Simulation summary

NaBiF4 in R-3m
functional: GGA-PBE
net magnetic moment: 0.0 μB per atom

Ta2MoTc in Fm-3m
functional: GGA-PBE
net magnetic moment: 0.0 μB per atom

Nb2BS2 in R-3m
functional: r2SCAN+D3
net magnetic moment: 0.0 μB per atom

SrHgF4 in I4/mcm
functional: GGA-PBEsol
net magnetic moment: 0.0 μB per atom

TiSe2 (titanium diselenide) in P63/mmc
functional: HSE06+D3
net magnetic moment: 0.0 μB per atom

CaYS2 in R-3m
functional: r2SCAN+rVV10
net magnetic moment: 0.0 μB per atom

Mg3Ti2B10 in P6/mmm
functional: r²SCAN
net magnetic moment: 0.0 μB per atom

HgSn2Br6 in C2/m
functional: r2SCAN+rVV10
net magnetic moment: 0.0 μB per atom

KNbO2 in P63/mmc
functional: rev-vdW-DF2
net magnetic moment: 0.0 μB per atom

LiCaP in Pnma
functional: r²SCAN
net magnetic moment: 0.0 μB per atom

Ba2AlGeSi2 in P-6m2
functional: GGA-PBEsol
net magnetic moment: 0.0 μB per atom

AgGaTe2 (silver gallium telluride) in Pmc21
functional: HSE
net magnetic moment: 0.0 μB per atom

ZrTiO4 (zirconium titanate) in Cmm2
functional: r²SCAN
net magnetic moment: 0.0 μB per atom

NaAgTe in P63mc
functional: r2SCAN+rVV10
net magnetic moment: 0.0 μB per atom

CsVBr3 in P63/mmc
functional: r2SCAN+U+rVV10
net magnetic moment: 0.0 μB per atom

gamma-silver sulfide iodide
functional: r²SCAN
net magnetic moment: 0.0 μB per atom

ScGe in Cmcm
functional: r²SCAN
net magnetic moment: 0.0 μB per atom

Ir3Zn2Ge in P-62m
functional: r²SCAN
net magnetic moment: 0.0 μB per atom

Ag2PtCl6 (silver chloroplatinate) in P-31m
functional: r2SCAN+D4
net magnetic moment: 0.0 μB per atom

Na3Pt7B2 in R-3m
functional: r²SCAN
net magnetic moment: 0.0 μB per atom

Tm2CuO4 in I4/mmm
functional: r²SCAN
remark: 4f moments left out
net magnetic moment: 0.0 μB per atom

magnesium scandium selenide spinel
functional: r2SCAN+rVV10
net magnetic moment: 0.0 μB per atom

Zr3NbFe8 in R3m
functional: r²SCAN
net magnetic moment: 1.2 μB per atom

CsHgTeF in Cmc21
functional: r2SCAN+rVV10
net magnetic moment: 0.0 μB per atom